Calculated properties

Ru₃Ir₂Co (P3̄m1, #164), (101̄0) face, 4.6 Å thick film; r²SCAN; magnetic moment 0.64 μ_B/atom